Simulation summary

| Compound | System | Theory | Remark | Result |
|---|---|---|---|---|
| molecular N2 trapped interstitially in an amorphous In/Ga/Zn oxide, In:Ga:Zn = 1:1:2 | cavity-adjacent position occupied in the 0 charge state by molecular N2, both N atoms uncoordinated by metal, εF at the CBM, chemical potential taken from N2 gas | HSE06 (relaxed in HSE06) | a learned potential made the glass; not checked against measurements; without dispersion; one site in one model | defect formation energy, q = 0 0.67 eV |
| vacant O site near the boundary between non-crystalline Al2O3 and non-crystalline In3GaZn2O8 | 4.2 Å from interface 1 in a-Al2O3, coordinated by 3 Al, EF at the a-In3GaZn2O8 VBM, chemical potential referenced to O2 molecules | HISS | one site in one model; not checked against measurements | formation energy (q = +1) 2.82 eV; formation energy (q = 0) 7.17 eV |
| Al(N(CH3)2) adsorbed on Al-terminated RuAl(100) | - | r2SCAN+rVV10//rev-vdW-DF2 | the same calculation in rev-vdW-DF2 missed its lab check | formation energy ΔEf with respect to solid aluminum and gaseous CH4, NH3 and H2 1.63 eV |
| Cl interstitial in amorphous InGaZnO4 | at a site where it relaxes in charge state -1 to a chloride ion with Cl–Zn bond lengths of 2.48, 2.55 and 2.57 Å, Fermi level at the CBM, relative to ½Cl2 | HISS | a learned potential made the glass; not checked against measurements; one site in one model | defect formation energy, q = -1 -0.88 eV |